DFT results

HSE06-D3(BJ)//r2SCAN+rVV10 predicts that the reaction Si(OH)(OtBu)3 → C12H27O4Si* + H* (by O-H scission, and then H2O leaves to the gas; Si(OH)(OtBu)3 = tris(tert-butoxy)(hydroxy)silane) at a full inhibitor layer of (dimethylamino)trimethylsilane (bound by SiMe3(NMe2) + H* → SiC3H9* + C2H7N; 2.8 per nm²) on a-SiO2 slab with 4.1 surface OH per nm² (lateral cell area: 1.45 nm²) (remark: not checked against measurements; a higher saddle may lie on the way; an unconfirmed saddle; one patch of a glass that a learned potential made; the slab has a lower form) has an apparent activation energy relative to the separated reactants of 2.31 eV, an activation energy from the adsorbed state of 3.11 eV and an inhibitor-induced shift in transition-state energy (inhibited minus uninhibited surface, each at its best site) of 2.64 eV.

HSE06-D3(BJ)//r2SCAN+rVV10 gives the reaction Si-H* + MoCl5 → Si-Cl* + MoHCl4 at a full inhibitor layer of (dimethylamino)trimethylsilane (bound by SiMe3(NMe2) + H* → SiC3H9* + C2H7N; 3.4 per nm²) on Si(100)-(2×1), with one OH and one H on each dimer, and every OH on the same side of the row (1.18 nm² cell) (remark: not checked against measurements; from a constrained structure, not a true saddle) an apparent activation energy relative to the separated reactants of 2.91 eV and an inhibitor-induced shift in transition-state energy (inhibited minus uninhibited surface, each at its best site) of 3.44 eV.